1. monoclinic VSn3S8 (P2/m, monoclinic), +1.5% axial strain in the [100] direction: r2SCAN+rVV10 net magnetization 0.08 μ_B/atom
2. orthorhombic ordered NaMnP0.25As0.75 (Pmm2, orthorhombic), spins antiparallel between neighbouring (100) planes: LDA net magnetization 0.00 μ_B/atom
3. MoRu2Co3 (P3m1): PBEsol net magnetization 0.51 μ_B/atom
4. tetragonal KMn4F13 (I-4, tetragonal): r2SCAN net magnetization 0.89 μ_B/atom
5. trigonal LuScMn2O6 (P-3m1, trigonal): PW91 net magnetization 0.77 μ_B/atom
6. tetragonal Ba2TiMnO6 (P4/mmm, tetragonal): AM05 (remark: not the ground state) net magnetization 0.30 μ_B/atom
7. tetragonal CoO (I-4m2, tetragonal), under +3.6% shear between [110] and [001]: LDA+U net magnetization 0.00 μ_B/atom
8. orthorhombic FeIrNi2 (Pmm2, orthorhombic): r2SCAN net magnetization 1.29 μ_B/atom
9. cubic Pb2HfRuO6 (Fm-3m, cubic), +0.75% axial strain in the [110] direction: PBEsol net magnetization 0.20 μ_B/atom
10. gamma-HMnO2, under +0.75% shear between [100] and [010]: PBEsol net magnetization 0.00 μ_B/atom
11. Li3V3NbO8 (C2/m), -1.5% biaxial strain in the (001) plane: PBE net magnetization 0.12 μ_B/atom
12. trigonal CaMn2SbBi (P3m1, trigonal): LDA net magnetization 0.00 μ_B/atom
13. TiBiFe2O6 (R3), at 3 GPa: AM05 net magnetization 0.02 μ_B/atom
14. Pd3Fe (Pm-3m), on the lattice of Co3Fe: LDA net magnetization 0.88 μ_B/atom; vs measured: unstrained Pd3Fe (Cu3Au type, Pm-3m): saturation moment per atom = 1.09 μB (0 K, ordered state)
15. tetragonal Ag2CrSiO5 (P4/nmm, tetragonal): PBE+U net magnetization 0.23 μ_B/atom
16. CoTi (Pm-3m): PBE (remark: doubtful: the run may have ended in a false, metastable or unconverged electronic or spin state) net magnetization 0.00 μ_B/atom